[r²SCAN] InCuPd2 [#139]: number of electrons in occupied 4d states per Pd atom = 9.4, normalized first moment of the occupied Pd 4d projected density of states about E_F = -3.15 eV, number of electrons in occupied 3d states per Cu atom = 9.8, normalized first moment of the occupied Cu 3d projected density of states about E_F = -2.52 eV, number of electrons in occupied 5s states per In atom = 1.2, normalized first moment of the occupied In 5s projected density of states about E_F = -6.39 eV
[r²SCAN] BaCuZn4 [C2/m]: number of electrons in occupied 5p states per Ba atom = 6.0, normalized first moment of the occupied Ba 5p projected density of states about E_F = -13.69 eV, number of electrons in occupied 3d states per Cu atom = 9.8, normalized first moment of the occupied Cu 3d projected density of states about E_F = -3.15 eV, number of electrons in occupied 3d states per Zn atom = 10, normalized first moment of the occupied Zn 3d projected density of states about E_F = -7.46 eV
[r2SCAN+rVV10] Na3GeTe3 [#14]: number of electrons in occupied 4s states per Ge atom = 1.4, mean energy of the filled germanium 4s states measured from the valence band edge = -8.82 eV, number of electrons in occupied 4p states per Ge atom = 2.5, number of electrons in occupied 5s states per Te atom = 1.8, mean energy of the filled tellurium 5s states measured from the valence band edge = -10.05 eV, number of electrons in occupied 5p states per Te atom = 4.8
[r²SCAN] Cm2PoO2 [#139]: number of electrons in occupied 2p states per O atom = 4.8, mean energy of the filled oxygen 2p states measured from the valence band edge = -4.55 eV